DFT results

surface reaction CCHCHCHC(a) → CCHCCHC(a) + H(a) on the Si termination of TiSi(210) (unit cell axes b < c < a) by harmonic transition-state theory on RPBE//rev-vdW-DF2 => log10 of the forward rate constant in s⁻¹ (200 °C) 1.7, log10 of the forward rate constant in s⁻¹ (300 °C) 3.7, log10 of the forward rate constant in s⁻¹ (400 °C) 5.1, log10 of the backward rate constant in s⁻¹ (300 °C, per site at unit coverages) 6.9
reaction Al(acac)Cl* → Al(acac)* + Cl* on Al/Cu-terminated η2-CuAl(001) (axes b < c < a), acac: acetylacetonate by harmonic transition-state theory on RPBE//rev-vdW-DF2 => log10 of the forward rate constant in s⁻¹ (200 °C) 3.4, log10 of the forward rate constant in s⁻¹ (300 °C) 4.9, log10 of the forward rate constant in s⁻¹ (400 °C) 6.1, log10 of the backward rate constant in s⁻¹ (300 °C, per site at unit coverages) 10.1
the reaction Ni(iPr-amd)2* → Ni(iPr-amd)* + iPr-amd* on Ni/Si-terminated NiSi(111) precovered with 2.6 H per nm², 1.54 nm² cell, iPr-amd: N,N'-diisopropylacetamidinate by harmonic transition-state theory on r2SCAN+rVV10//rev-vdW-DF2 (remark: the same calculation in rev-vdW-DF2 missed its lab check on clean surfaces' barriers; the layer rearranges into a higher form than its reference, and a lower one may exist; may be too fast, as any rise to the separated fragments isn't counted) => log10 of the forward rate constant in s⁻¹ (200 °C) 11.4, log10 of the forward rate constant in s⁻¹ (300 °C) 11.6, log10 of the forward rate constant in s⁻¹ (400 °C) 11.8, log10 of the reaction probability per collision from the gas (300 °C, if the layer doesn't block it) 0.0
elementary step Si(CH3)(OC(CH3)(CHC(CH3)(O)))* → SiOC(CH3)(CHC(CH3)(O))* + CH3* over Pt(111) by harmonic transition-state theory on RPBE//rev-vdW-DF2 (remark: the barrier may be too low, as DFT didn't follow the whole path) => log10 of the forward rate constant in s⁻¹ (200 °C) -4.6, log10 of the forward rate constant in s⁻¹ (300 °C) -1.7, log10 of the forward rate constant in s⁻¹ (400 °C) 0.3, log10 of the backward rate constant in s⁻¹ (300 °C, per site at unit coverages) 4.0
the reaction Ru(dmbd)(CO)3* → Ru(CO)3* + dmbd* on Ru(0001) precovered with 3.8 NH per nm², 1.59 nm² cell, dmbd: 2,3-dimethylbutadiene by harmonic transition-state theory on RPBE//rev-vdW-DF2 (remark: a ligand is bound by another atom than usual; a lower path may have been missed; only an estimate, as no saddle converged; may be too fast, as any rise to the separated fragments isn't counted) => log10 of the forward rate constant in s⁻¹ (200 °C) -5.0, log10 of the forward rate constant in s⁻¹ (300 °C) -1.8, log10 of the forward rate constant in s⁻¹ (400 °C) 0.5
splitting of chemisorbed AlF2I into adsorbed AlF2 and an iodine adatom on Al-terminated Ni2Al3(10-11) by harmonic transition-state theory on r2SCAN+rVV10//rev-vdW-DF2 (remark: the same calculation in rev-vdW-DF2 missed its lab check on barriers) => log10 of the forward rate constant in s⁻¹ (200 °C) 9.3, log10 of the forward rate constant in s⁻¹ (300 °C) 9.9, log10 of the forward rate constant in s⁻¹ (400 °C) 10.3, log10 of the backward rate constant in s⁻¹ (300 °C, per site at unit coverages) 10.1, log10 of the reaction probability per collision from the gas (300 °C) 0.0
*Al(CH3)2Cl decomposition to *Al(CH3)Cl + *CH3 over the Al-terminated (110) facet of Al3Ta already covered by 8.6 Cl adatoms per nm², 1.4 nm² cell by harmonic transition-state theory on RPBE//rev-vdW-DF2 (remark: the surface itself rearranges; an adsorbed state may be short-lived; the layer has a lower arrangement that the search missed; may include a further rebuilding of the surface; no saddle, and the path may rise further; may be too fast, as any rise to the separated fragments isn't counted; the reactant is unbound in this method, so this means little) => log10 of the forward rate constant in s⁻¹ (200 °C) 11.4, log10 of the forward rate constant in s⁻¹ (300 °C) 11.6, log10 of the forward rate constant in s⁻¹ (400 °C) 11.8
reaction Al(iPr-amd)(CH3)* → Al(iPr-amd)* + CH3* on Al-terminated NiAl(100), iPr-amd: N,N'-diisopropylacetamidinate by harmonic transition-state theory on rev-vdW-DF2 (remark: this method missed its lab check on barriers; a much lower path may exist) => log10 of the forward rate constant in s⁻¹ (200 °C) 2.8, log10 of the forward rate constant in s⁻¹ (300 °C) 5.0, log10 of the forward rate constant in s⁻¹ (400 °C) 6.5, log10 of the backward rate constant in s⁻¹ (300 °C, per site at unit coverages) 3.9
surface reaction HfF4* + SiH3* → HfF3* + SiH3F* on an Si-terminated (210) slab of HfSi (axes b < c < a) by harmonic transition-state theory on r2SCAN+rVV10//rev-vdW-DF2 (remark: the same calculation in rev-vdW-DF2 missed its lab check on barriers) => log10 of the forward rate constant in s⁻¹ (200 °C, per site at unit coverages) 1.9, log10 of the forward rate constant in s⁻¹ (300 °C, per site at unit coverages) 3.8, log10 of the forward rate constant in s⁻¹ (400 °C, per site at unit coverages) 5.2, log10 of the backward rate constant in s⁻¹ (300 °C, per site at unit coverages) 10.3
the reaction SiHF* → SiH* + F* on Si-terminated ZrSi2(021) (axes c < a < b) by harmonic transition-state theory on optB88-vdW//rev-vdW-DF2 (remark: the same calculation in rev-vdW-DF2 missed its lab check on barriers; the barrier may be too low, as DFT didn't follow the whole path) => log10 of the forward rate constant in s⁻¹ (200 °C) 6.9, log10 of the forward rate constant in s⁻¹ (300 °C) 7.9, log10 of the forward rate constant in s⁻¹ (400 °C) 8.6, log10 of the backward rate constant in s⁻¹ (300 °C, per site at unit coverages) 5.0
the reaction CH3OH* → CH3O* + H* on Rh(211) precovered with 5.6 Cl per nm², 1.07 nm² cell by harmonic transition-state theory on rev-vdW-DF2 (remark: this method missed its lab check on clean surfaces' barriers) => log10 of the forward rate constant in s⁻¹ (200 °C) 5.0, log10 of the forward rate constant in s⁻¹ (300 °C) 6.3, log10 of the forward rate constant in s⁻¹ (400 °C) 7.3, log10 of the backward rate constant in s⁻¹ (300 °C, per site at unit coverages) 8.8
SiHI(ads) → SiH(ads) + I(ads) on Ti5Si3(0001) with mixed Si/Ti termination by harmonic transition-state theory on rev-vdW-DF2 (remark: this method missed its lab check on barriers; the program warned about an electronic state; the barrier may be far too high, as the top wasn't joined to the reactant; no saddle, as the path falls straight to the products) => log10 of the forward rate constant in s⁻¹ (200 °C) 4.2, log10 of the forward rate constant in s⁻¹ (300 °C) 5.7, log10 of the forward rate constant in s⁻¹ (400 °C) 6.7, log10 of the backward rate constant in s⁻¹ (300 °C, per site at unit coverages) -3.7
SiH3Cl* → SiH3* + Cl* on Mo3Si(110), Si-terminated, 3.7 PF3 nm⁻² precoverage, 1.35 nm² cell by harmonic transition-state theory on RPBE//rev-vdW-DF2 (remark: the layer rearranges into a higher form than its reference, and a lower one may exist; the reactant is unbound in this method, so this means little) => log10 of the forward rate constant in s⁻¹ (200 °C) 7.0, log10 of the forward rate constant in s⁻¹ (300 °C) 8.0, log10 of the forward rate constant in s⁻¹ (400 °C) 8.7
Al(CH3)ClI* → Al(CH3)Cl* + I* on the Al-terminated D0₂₃ ZrAl3(110) surface by harmonic transition-state theory on r2SCAN+rVV10//rev-vdW-DF2 (remark: the same calculation in rev-vdW-DF2 missed its lab check on barriers; no saddle, as the path falls straight to the products) => log10 of the forward rate constant in s⁻¹ (200 °C) 13.0, log10 of the forward rate constant in s⁻¹ (300 °C) 13.0, log10 of the forward rate constant in s⁻¹ (400 °C) 12.9, log10 of the backward rate constant in s⁻¹ (300 °C, per site at unit coverages) 11.0, log10 of the reaction probability per collision from the gas (300 °C) 0.0
the reaction Rh(CH2CHCH2)(CO)2* → Rh(CH2CHCH)(CO)2* + H* on Si-terminated MnP-type RhSi(011) (axes b < a < c) precovered with 7.6 I per nm², 1.58 nm² cell by harmonic transition-state theory on r2SCAN+rVV10//rev-vdW-DF2 (remark: the same calculation in rev-vdW-DF2 missed its lab check on clean surfaces' barriers; an adsorbed state may be short-lived; the layer rearranges into a higher form than its reference, and a lower one may exist; only an estimate, as no saddle converged; may be too fast, as any rise to the separated fragments isn't counted) => log10 of the forward rate constant in s⁻¹ (200 °C) -21.6, log10 of the forward rate constant in s⁻¹ (300 °C) -16.2, log10 of the forward rate constant in s⁻¹ (400 °C) -12.4
iodine loss from adsorbed MoI2 (MoI2* → MoI* + I*) on the Mo/Si-terminated (110) slab of tetragonal MoSi2 by harmonic transition-state theory on rev-vdW-DF2 (remark: this method missed its lab check on barriers; the saddle has no imaginary mode on a rigid slab) => log10 of the forward rate constant in s⁻¹ (200 °C) 4.4, log10 of the forward rate constant in s⁻¹ (300 °C) 5.9, log10 of the forward rate constant in s⁻¹ (400 °C) 6.9, log10 of the backward rate constant in s⁻¹ (300 °C, per site at unit coverages) 11.5